First-principles data

amorphous Ga$_2$O$_3$, Ga atom (bonded to 4 O; to 5 O without the defect; 3.02 Å from the defect) at an O vacancy holding one H (charge +1; as H on metal; the missing O was bonded to 3 Ga; nearest metals Ga at 1.7 Å, Ga at 1.8 Å, Ga at 2.4 Å, Ga at 3.0 Å and Ga at 3.1 Å) by LAK on r2SCAN geometries (remark: such values missed their lab check; a learned potential made the glass; includes a lasting rearrangement of the glass) -> C_Q(⁷¹Ga) 22.5 MHz